Simulation summary

| formula | space group | case | theory | result |
|---|---|---|---|---|
| CaPdBi | Pnma | (201) surface | r²SCAN | work function 3.4 eV |
| As1 F5 H6 N2 | Pnn2 | - | r²SCAN | bulk modulus 21 GPa |
| Br3 Cu2 Rb1 | Cmcm | - | r²SCAN | electronic permittivity by r2SCAN 3.59 |
| Ba1 Mn2 O3 | Immm | - | HSE06 | bulk modulus in HSE06 111.5 GPa; shear modulus in HSE06 51 GPa; Young's modulus in HSE06 132 GPa |
| ordered ZnSe0.25S0.75 | R3m | - | GW (G₀W₀@HSE06) | calculated band gap 3.4 eV |
| Al17 N3 O21 | P1 | - | HSE06 | calculated band gap 5.9 eV |
| orthorhombic MgSnN2 | - | (120) surface plane | r²SCAN | surface energy 1.8 J/m² |
| GeSiTe3 | P-31m | - | the RPA on a reaction (on r2SCAN's orbitals) | energy given off on taking up O2 by the RPA 9.05 eV per molecule |
| Sc4SiN3 | P63/mmc | - | HSE06 | calculated band gap 0.0 eV |
| Ag2 Mg1 Si1 Te4 | I-42m | - | r²SCAN | electronic permittivity by r2SCAN 8.00 |
| BaHf(PO4)2 | P-3m1 | - | G₀W₀@r2SCAN (with r2SCAN's spin-orbit coupling added) | calculated least direct gap by G0W0 with spin-orbit coupling 7.76 eV; calculated excess of the least direct gap over the band gap by G0W0 with spin-orbit coupling 0.06 eV |
| Mo1 Sc2 | P4/nmm | - | r²SCAN | formation energy 0.0 eV per atom |